| compound | symmetry | case | measured | functional | remark | result |
|---|---|---|---|---|---|---|
| CN2Nb2Ta | P-6m2 | - | - | PBEsol | doubtful | Drude plasma frequency for light polarized along c 1.887 eV; ρ × λ parallel to the c axis 41.52 10⁻¹⁶ Ω m² |
| α-rhombohedral boron | - | (10-10) in-plane biaxial strain of -2.4% | unstrained B (β-rhombohedral, R-3m): hole mass = 1.8 m_e | r2SCAN | - | hole eff. mass (directional harmonic avg.) 0.258 m_0 |